optB88-vdW//r2SCAN+rVV10 gives the reaction aniline → NHPh* + H* (by N-H scission, opening one of the surface's Si-Ge bonds) on Si0.5Ge0.5(100), with OH on each dimer's Si and H on its Ge, on alternate sides of the row (1.22 nm² supercell) (remark: not checked against measurements; one random arrangement of the alloy) a reaction energy from the separated reactants to the adsorbed products, with the surface annealed of -0.89 eV.
rev-vdW-DF2 gives the reaction cyclo[CH(CH3)CH2CH2CH2CH2]* → cyclo[C(CH3)CH2CH2CH2CH2]* + H* on Al/Sc-terminated Al3Sc(111) (remark: not checked against measurements) a surface reaction energy ΔE, each adsorbate in its own cell of 0.39 eV.
r2SCAN+rVV10//rev-vdW-DF2 gives the reaction CH3N(CH3)CH2C(CH3)(O)O* → CH3N(CH3)CH2C(CH3)O* + O* on Cu(111) (remark: not checked against measurements) a surface reaction energy ΔE, each adsorbate in its own cell of 0.51 eV.
r2SCAN+rVV10 gives the reaction Si-H* + Hf(MeCp)2Me2 → Si-Hf(MeCp)2Me* + CH4 (Hf(MeCp)2Me2 = dimethylbis(methylcyclopentadienyl)hafnium) on Si(100)-(2×1) with H-Si-Si-H surface dimers (one H per dimer atom) (1.18 nm² supercell) (remark: not checked against measurements) a reaction energy with the products still adsorbed, referenced to the separated reactants of -1.24 eV, an E(separated products) − E(separated reactants) of -1.06 eV and a ΔE_des (gaseous product) of 0.18 eV.
RPBE//r2SCAN+rVV10 gives the reaction C2H5* → H* + C2H4(g) (β-hydride elimination; the group's β H atom goes to a surface Ga atom that is two bonds from its site) at two neighbouring top atoms (Ga-C2H5 and Ga-H) on H-passivated GaN(0001), except at the reaction site (H-covered to 0.75 monolayer, 1.05 nm² periodic surface cell) (remark: not checked against measurements) an energy of reaction to the separated products of 0.95 eV, a ΔE(ads. products), pre-desorption reaction energy of 0.97 eV and a desorption energy of the volatile product of -0.02 eV.
RPBE//rev-vdW-DF2 predicts that Al–CH3CH(CH3)O bond cleavage in Al(CH3CH(CH3)O)* to give Al* + CH3CH(CH3)O* on the Al-terminated (110) surface of Al3Ti (remark: this method puts whole depositions too far uphill) has a surface reaction energy ΔE, each adsorbate in its own cell of 0.09 eV.
r2SCAN+rVV10//rev-vdW-DF2 predicts that the elementary step CH3CH2CH2* → CH3CH2CH* + H* over the silicon-terminated (021) facet of C49-phase TiSi2 (axis convention a < c < b) (remark: not checked against measurements) has a surface reaction energy ΔE, each adsorbate in its own cell of 0.46 eV.
optB88-vdW//rev-vdW-DF2 gives the reaction Ru(dmbd)* → Ru* + dmbd* on Ru(10-11) (dmbd: 2,3-dimethylbutadiene) (remark: this method puts whole depositions too far uphill) a surface reaction energy ΔE, each adsorbate in its own cell of -0.15 eV.
optB88-vdW//rev-vdW-DF2 gives the reaction Rh(acac)* + O* → Rh* + CH3C(O)2CHC(CH3)O* on Rh(111) (acac: acetylacetonate) (remark: this method puts whole depositions too far uphill) a surface reaction energy ΔE, each adsorbate in its own cell of 1.10 eV.
r2SCAN+rVV10 predicts that the reaction MoOF4 → MoF4* + O* on bare Co(0001) (0.84 nm² cell) (remark: not checked against measurements; a structure isn't fully relaxed) has a reaction energy with the products still adsorbed, referenced to the separated reactants of -1.64 eV.
rev-vdW-DF2 gives the reaction IrO(Cp)* → Ir(Cp)* + O* on Ir(111) (remark: this method puts whole depositions too far uphill) a surface reaction energy ΔE, each adsorbate in its own cell of -0.18 eV.
RPBE//r2SCAN+rVV10 predicts that the reaction In (second layer) + Si (top layer) → In (top layer) + Si (second layer) (direct exchange between the top two layers; the two bonded atoms swap places directly, with no adatom or vacancy to help) on clean Si(001)-2×1 at an in-plane strain of +1.5% (2.44 nm² surface cell) (remark: not checked against measurements) has a net energy change on reaction, ΔE of -0.58 eV.
rev-vdW-DF2 gives the reaction AlH(CH3)2Cl* + Ir(CO)3* → Al(CH3)2Cl* + IrH(CO)3* on Al/Ir-terminated IrAl(110) (remark: this method puts whole depositions too far uphill; a bond is so stretched that an adsorbate may be little more than its pieces) a surface reaction energy ΔE, each adsorbate in its own cell of 0.52 eV.
rev-vdW-DF2 gives *CNH → *CN + *H on CoSi2(111) (Si-terminated) (remark: not checked against measurements) a surface reaction energy ΔE, each adsorbate in its own cell of 0.02 eV.
r2SCAN+rVV10//rev-vdW-DF2 gives AlH(CH3)2(ads) + TiI4(ads) → AlH(CH3)2I(ads) + TiI3(ads) on Al-terminated γ-TiAl(110) (remark: this method puts whole depositions too far uphill; the energy of spin polarization is rev-vdW-DF2's; an adsorbed state has a lower form, perhaps behind a barrier; an adsorbate has partly split; the slab's lower magnetic state isn't used) a surface reaction energy ΔE, each adsorbate in its own cell of -1.56 eV.
optB88-vdW//rev-vdW-DF2 predicts that SiFN(CH3)2(ads) → SiN(CH3)2(ads) + F(ads) on CoSi(100) with mixed Co/Si termination (remark: not checked against measurements) has a surface reaction energy ΔE, each adsorbate in its own cell of 0.60 eV.
r2SCAN+rVV10//rev-vdW-DF2 predicts that Nb(CH3)* dissociation to Nb* + CH3* over Si-terminated NbSi2(10-12) (remark: this method puts whole depositions too far uphill; the surface itself rearranges) has a surface reaction energy ΔE, each adsorbate in its own cell of -0.36 eV.
RPBE//rev-vdW-DF2 gives CH2C(NH2)NH2(ads) → CH2C(NH)NH2(ads) + H(ads) on NiSi(111) with mixed Ni/Si termination (remark: not checked against measurements) a surface reaction energy ΔE, each adsorbate in its own cell of -0.55 eV.
RPBE//rev-vdW-DF2 gives Cl loss from adsorbed Mo(NH)Cl3 to give Mo(NH)Cl2* and Cl* on β-Mo2N(001) with Mo/N termination (remark: this method puts whole depositions too far uphill; the program warned about an electronic state) a surface reaction energy ΔE, each adsorbate in its own cell of 0.20 eV.
optB88-vdW//r2SCAN+rVV10 gives the reaction [C4H10O3Si]H* + Hf(NMe2)4 → [C4H10O3Si]Hf(NMe2)3* + HNMe2 (Hf(NMe2)4 = tetrakis(dimethylamido)hafnium) at a full inhibitor layer of butyltrihydroxysilane (bound by Si(nBu)(OH)3 + NH2* → SiC4H11O3* + NH3; 3.4 per nm²), less one molecule per cell, on amorphous Si3N4 with 4.3×10¹⁴ cm⁻² NH2 and 4.3×10¹⁴ cm⁻² NH (1.16 nm² supercell) (remark: not checked against measurements; its edge-sharing tetrahedra may be unusually reactive; one patch of a glass that a learned potential made; the reference layer relaxed to a lower form; the separated products may be too high; the slab has a lower form) an E(separated products) − E(separated reactants) of -1.42 eV.
RPBE//r2SCAN+rVV10 predicts that the reaction C (second layer) + Ge (top layer) → C (top layer) + Ge (second layer) (direct exchange between the top two layers; the two bonded atoms swap places directly, with no adatom or vacancy to help) on clean Ge(001)-2×1 (2.56 nm² cell) (remark: not checked against measurements) has a net energy change on reaction, ΔE of 0.04 eV.
rev-vdW-DF2//r2SCAN+rVV10 predicts that the reaction Ru(PhEt)(Et-chd) → Ru(PhEt)* + Et-chd (Ru(PhEt)(Et-chd) = (1-ethyl-1,4-cyclohexadiene)(ethylbenzene)ruthenium) on a-Ta2O5 with an OH site density of 4.7 sites/nm² (1.27 nm² supercell) (remark: not checked against measurements; one patch of a glass that a learned potential made; the slab has a lower form) has a reaction energy with the products still adsorbed, referenced to the separated reactants of 0.62 eV, an E(separated products) − E(separated reactants) of 0.97 eV and a ΔE_des (gaseous product) of 0.35 eV.
optB88-vdW//rev-vdW-DF2 gives the CH3NH2_ads → CH3NH_ads + H_ads step on the Ru/Si-terminated surface of CsCl-type RuSi(110) (remark: not checked against measurements) a surface reaction energy ΔE, each adsorbate in its own cell of 0.42 eV.
optB88-vdW//r2SCAN+rVV10 predicts that the reaction Mo(NMe2)4 → C8H23MoN4* + H* (by C-H scission; Mo(NMe2)4 = tetrakis(dimethylamido)molybdenum) at a full inhibitor layer of acetylacetone (enol) (bound by Hacac → C5H7O2* + ½ H2; 2.7 per nm²) on clean W(110) surface (1.48 nm² supercell) (remark: not checked against measurements; a product has no bond to the surface, and might desorb) has a reaction energy with the products still adsorbed, referenced to the separated reactants of -0.24 eV.
rev-vdW-DF2 predicts that the decomposition SiHI2* → SiHI* + I* over Si-terminated PtSi(011), indexed with b < a < c (remark: not checked against measurements) has a surface reaction energy ΔE, each adsorbate in its own cell of -0.43 eV.
r2SCAN on r2SCAN+rVV10 geometries gives the reaction Si-CH3 + HCl → Si-Cl + CH4 of one molecule with one Si-CH3 bond in hydrogenated amorphous silicon carbon nitride (SiCN:H) with 39 at.% H (model composition Si36N22C28H54) (at one representative 1.87 Å Si–C bond, attacked Si coordinated by 1 H and 3 C, leaving C by 3 H and 1 Si at 105°, 113° and 114° to that bond) (remark: the same calculation in r2SCAN+rVV10 missed its lab check on reaction energies; the glass is a bond-switching model) a final-state energy relative to the free reactant molecule and pristine glass (by-product in the gas phase, negative if exoergic) of -1.23 eV.
rev-vdW-DF2 gives the reaction SiCl3CH3* → SiCl2CH3* + Cl* on Mo(110) (remark: not checked against measurements) a surface reaction energy ΔE, each adsorbate in its own cell of -2.55 eV.
PBE0-D3(BJ) on r2SCAN+rVV10 geometries gives the reaction Si-Si + HCl → Si-Cl + H-Si of one molecule with one Si-Si bond in hydrogenated amorphous SiC with 42 atomic percent hydrogen (simulated as Si40C44H60) (at one 2.49 Å bond picked for a low product, with the attacked Si bonded to 1 H, 2 C and 1 Si, and the leaving Si to 3 C and 1 Si at angles of 98°, 107° and 135° to the bond) (remark: the same calculation in r2SCAN+rVV10 missed its lab check on reaction energies; the glass is a bond-switching model) a ΔE_r with respect to the isolated gas molecule and the empty glass host (exothermic if < 0) of -1.00 eV.
optB88-vdW//r2SCAN+rVV10 predicts that the reaction [CH3O3S]* + HfCp(NMe2)3 → NMe2* + [CH3O3S]Hf(C5H5)(NMe2)2 (HfCp(NMe2)3 = (cyclopentadienyl)tris(dimethylamido)hafnium) at a full inhibitor layer of methanesulfonic acid (bound by MeSO3H + OH* → CH3SO3* + H2O; 3.4 per nm²) on a-SiO2 with an OH site density of 4.1 sites/nm² (1.45 nm² supercell) (remark: not checked against measurements; one patch of a glass that a learned potential made; the slab has a lower form) has a reaction energy with the products still adsorbed, referenced to the separated reactants of -1.67 eV and an E(separated products) − E(separated reactants) of -0.47 eV.
RPBE//rev-vdW-DF2 predicts that Pt(acac)2* → Pt(acac)* + acac* on Pt(111) (acac: acetylacetonate) (remark: this method puts whole depositions too far uphill) has a surface reaction energy ΔE, each adsorbate in its own cell of -0.31 eV.
RPBE//rev-vdW-DF2 predicts that the reaction Al(C2H5)2(Cp)* → Al(C2H5)2* + (Cp)* on Al-terminated θ-CuAl2(001) (remark: this method puts whole depositions too far uphill) has a surface reaction energy ΔE, each adsorbate in its own cell of -0.74 eV.
PBE0-D3(BJ) on r2SCAN+rVV10 geometries gives the reaction Si-N + HF → Si-F + H-N of one molecule with one Si-N bond in a-SiBCN (8 at.% H, Si28B24N54C8H10 supercell) (mean of representative bonds, n = 3) (remark: the same calculation in r2SCAN+rVV10 missed its lab check on reaction energies; the glass is a bond-switching model; this glass's gap and easiest reactions may be those of defects; many such bonds gave no path; at some sites the attacked bond doesn't fully break) a ΔE_r with respect to the isolated gas molecule and the empty glass host (exothermic if < 0) of -0.20 eV.